Calculations on RbCsBr2F2 in I4mm with DFT-r2SCAN yield a ⟨ε_∞⟩ of 2.716, a n_∞ (orientational average) of 1.648 and a birefringence (n_e − n_o) of 0.400.
With DFT-PBEsol, we obtain for Sn2K2Se5S in P1 (remark: doubtful) a ⟨ε_∞⟩ of 6.830 and a n_∞ (orientational average) of 2.613.
With DFT-r2SCAN, we obtain for chalcopyrite silver aluminium telluride a ⟨ε_∞⟩ of 7.582 and a n_∞ (orientational average) of 2.753.
With r2SCAN+D3(BJ)-ATM, we obtain for vacancy-ordered double perovskite cesium hexachlorohafnate a ⟨ε_∞⟩ of 2.824, a n_∞ (orientational average) of 1.681 and a birefringence (n_e − n_o) of 0.000.
With DFT-PBEsol, we obtain for Zn4BeSe2Te3 in Cm (at 1 GPa) (remark: doubtful) a ⟨ε_∞⟩ of 8.204 and a n_∞ (orientational average) of 2.864.
With DFT-r2SCAN, we obtain for scandium aluminate (ScAlO3) in R3c a ⟨ε_∞⟩ of 3.906, a n_∞ (orientational average) of 1.976 and a birefringence (n_e − n_o) of -0.059.
In experiments on AlF3 (R-3c), the refractive index is 1.38 (at 589 nm). With DFT-PBEsol, we obtain for rhombohedral aluminum trifluoride a ⟨ε_∞⟩ of 1.980, a n_∞ (orientational average) of 1.407 and a birefringence (n_e − n_o) of 0.001.
Calculations on Zn2ScSbS3O3 in P1 with DFT-r2SCAN yield a ⟨ε_∞⟩ of 6.382 and a n_∞ (orientational average) of 2.526.